First-principles data

[HSE06 with 50% exact exchange] calcium zinc germanide (Ca₃Zn₂Ge₃) (space group Cmcm), share: 50: band gap by HSE06 with 50% exact exchange = 0.00 eV